{"formula": "Rb₂MgVF₆", "sg": "Pmma, #51", "xc": "r2SCAN meta-GGA", "volume [Å³ per atom]": 16}
{"formula": "PdCl2", "sg": "Imma", "xc": "HSE06 hybrid DFT", "calculated least direct gap [eV]": 2.57}
{"formula": "YP₃O₉", "sg": "C222₁, #20", "xc": "r²SCAN0", "calculated band gap [eV]": 8.9}
{"formula": "TmRu₂Sb", "sg": "Fm-3m, #225", "xc": "r2SCAN meta-GGA", "formation energy [eV per atom]": -0.5}